DFT results

a mean-field microkinetic model on RPBE//rev-vdW-DF2 (worse than guessing on published processes) run on thermal Ru ALD on Ru(0001) (Ru(acac)3 + Al(CH₃)₃), doses: 10 Pa for 2 s then 100 Pa for 10 s, with 5 s purges, acac: acetylacetonate (remark: this model missed its lab check; the model has no sink for the precursor's carbon, so any that stays limits growth; no growth of Ru, with solid C favoured; that may be false, as this functional puts deposition too far uphill; the co-reactant alone keeps depositing its own metal) finished: net per-cycle Ru growth at 400 °C = 0.00 atoms/nm²